Calculated properties

At the optPBE-vdW level, LaRuBN in P4/nmm shows a density of states within about 0.2 eV of the Fermi level of 0.454 states/eV per atom.
At the LDA level, Ti₂C in P3̄m1 shows a density of states within about 0.2 eV of the Fermi level of 0.728 states/eV per atom and a mean Fermi velocity of 2.487 10⁵ m/s.
According to BEEF-vdW, Pd3Ir3GeSi2 in P-6 (on the lattice of Pd3Ni3GeSi2) has a density of states within about 0.2 eV of the Fermi level of 0.623 states/eV per atom.
At the r2SCAN level, MoAs₂ in C2/m (+2.25% shear, axes [001] and [010]) shows a density of states within about 0.2 eV of the Fermi level of 0.325 states/eV per atom, an energy relative to the unstrained cell of 2.007 meV/atom and a shear stress of 1.699 GPa.
According to vdW-DF-cx, LaRhSi in P4/nmm (remark: doubtful: it relaxed to a cell whose proportions differ from the given one's by over 8%) has a density of states within about 0.2 eV of the Fermi level of 0.836 states/eV per atom.
At the LDA level, TaAs₂ in P6₄22 shows a density of states within about 0.2 eV of the Fermi level of 0.525 states/eV per atom.
At the HSE06 level, LaTaAs in P4/nmm (constrained to the LaZrAs lattice) shows a density of states within about 0.2 eV of the Fermi level of 0.921 states/eV per atom.
At the HSE06 level, YZrAs in P4/nmm shows a density of states within about 0.2 eV of the Fermi level of 0.714 states/eV per atom, a shear modulus (Hill average) of 57.31 GPa, a Young's modulus (Hill average) of 144.2 GPa, an elastic constant C11 of 146.4 GPa, an elastic constant C12 of 90.72 GPa and an elastic constant C13 of 56.19 GPa.
According to PBEsol+SOC, MnIrRhSn in Pmmm (constrained to the MnCoIrSn lattice) has a density of states within about 0.2 eV of the Fermi level of 0.622 states/eV per atom, a largest spin moment on one atom of 3.459 μB and a largest orbital moment on one atom, in size of 0.059 μB.
At the r2SCAN+D3(BJ) level, HfSnS₂Se₂ in Cm shows a density of states within about 0.2 eV of the Fermi level of 0.081 states/eV per atom.
At the HSE12+SOC level, Ti₂S in P3̄m1 shows a density of states within about 0.2 eV of the Fermi level of 0.242 states/eV per atom.
According to SG4, BeZnSe₂ in R3̄m has a density of states within about 0.2 eV of the Fermi level of 0.218 states/eV per atom and a mean Fermi velocity of 4.524 10⁵ m/s.